Within PBE0-D3(BJ), the gas-phase reaction NbBr → Nb + Br is found to have a Nb-Br distance to the leaving ligand in the reactant of 2.437 Å, a total Wiberg-Mayer bond order to the leaving ligand of 1.08, a relaxed force constant of the bond that breaks of 194 N/m, a Bader charge on the leaving ligand in the reactant of -0.60 e and an electronic dissociation energy to unrelaxed fragments of 385 kJ/mol.
Within PBE0-D3(BJ), the gas-phase reaction NbBr2 → NbBr + Br is found to have a Nb-Br distance to the leaving ligand in the reactant of 2.436 Å, a total Wiberg-Mayer bond order to the leaving ligand of 1.01, a relaxed force constant of the bond that breaks of 199 N/m, a Bader charge on the leaving ligand in the reactant of -0.59 e and an electronic dissociation energy to unrelaxed fragments of 432 kJ/mol.